Computed values

Calculations on K2Ni3O2(AsO4)2 [R-3m] with r²SCAN+U (remark: the magnetic order is undecided) yield a magnetization M of 0.1 μB/atom.
With hybrid DFT (HSE06), we obtain for KLaTe2 [R-3m] a magnetization M of 0.0 μB/atom.
Calculations on BaNiP [P63/mmc] with DFT (r2SCAN) yield a magnetization M of 0.0 μB/atom.
Calculations on Y2Fe3Rh [R-3m] with DFT (r2SCAN) yield a magnetization M of 1.1 μB/atom.